When lanthanum orthoantimonate (LaSbO4) in No. 88 is calculated with PBEsol, the bulk modulus is 121 GPa.

We ran PET-OMat-S (machine-learned potential) on Cl3Mg3P in No. 221 and found that its bulk modulus is 54 GPa.

We ran MACE-MPA-0 (machine-learned potential) on Cs2I2K2O in No. 139 and found that its bulk modulus is 11 GPa.

We ran PET-OMAD-S (machine-learned potential) on Al2GaN6Sc3 in No. 164 and found that its bulk modulus is 223 GPa.

When MgZn3Zr4Rh4 in I4mm is calculated with PBEsol, the bulk modulus is 138 GPa.

When AgGa2LiSe3Te in No. 1 is calculated with PBEsol, the bulk modulus is 44 GPa.

We ran HSE06 on Ge3Si3Sn2 in No. 6 and found that its bulk modulus is 70 GPa.

We ran PBEsol on GeIrTa in No. 189 and found that its bulk modulus is 253 GPa.

We ran PET-MAD-S 1.6 (machine-learned potential) on MoPdZr2 in No. 123 and found that its bulk modulus is 120 GPa.

We ran PBEsol on CoHf4Pt in No. 123 and found that its bulk modulus is 153 GPa.

When MgZnSeTe in R3m is calculated with PBEsol, the bulk modulus is 48 GPa.

When Mn2Ni3RuSc2 in No. 69 is calculated with PBEsol, the bulk modulus is 149 GPa.

We ran SevenNet-l3i5 (machine-learned potential) on As3Mn2P5 in No. 1 and found that its bulk modulus is 102 GPa.

We ran PBEsol on BaCdSr2 in No. 139 and found that its bulk modulus is 16 GPa.

When GaVZr in No. 139 is calculated with PET-OMat-S (machine-learned potential), the bulk modulus is 124 GPa.

When KSnAs in P3m1 is calculated with PBEsol, the bulk modulus is 27 GPa.